Simulation summary

* monoclinic (P21/c) HfO2 with Ca on 3.12% of the cation sites and compensating vacancies on 1.56% of the O sites, clamped to the polar phase's (111) plane at +1% biaxial strain, in its own lowest orientation, one quasi-random Hf31CaO63 cell: r²SCAN+rVV10 mean Ca charge state from Bader partitioning, positive for electron loss 1.57 e, mean Hf charge state from Bader partitioning, positive for electron loss 2.71 e, mean O charge state from Bader partitioning, positive for electron loss -1.36 e